First-principles data

orthorhombic ordered Ta$_{0.25}$Nb$_{0.75}$N in Pmm2, -1.5% isotropic strain within the (001) plane
functional: PET-MAD-S 1.6 (machine-learned potential)
E$_{strain}$: 8.101 meV per atom
⟨σ$_{∥}$⟩ (tension positive): -8.282 GPa